Computed values

## AgNi2In in P63/mmc
HSE12 results
computed band gap: 0.00 eV

## Ga2InScN4 in No. 166, (0001) plane strained biaxially by +2.4%
sX-LDA results
computed min. direct gap: 2.266 eV

## MoTa4Nb3 in No. 123
PBEsol results
B0: 206 GPa

## AgCuLa2Ge2 in No. 187
MACE-MPA-0 (machine-learned potential) results
formation energy: -0.65 eV atom⁻¹